Computed values

rev-vdW-DF2 predicts that MoO2Br2 adsorbed on the silicon-terminated (112) face of tetragonal MoSi2 already carrying 16.9 silicon adatoms per square nanometer (1.24 nm² cell) (remark: the surface itself rearranges; the layer rearranges into a lower form than its reference; the layer has a lower arrangement that the search missed) has a nearest-neighbour Mo_ads–Si_surf distance of 2.61 Å, a nearest-neighbour O_ads–Si_surf distance of 1.63 Å, a longest intra-adsorbate Mo-Br bond length of 2.54 Å and a longest intra-adsorbate Mo-O bond length of 1.94 Å.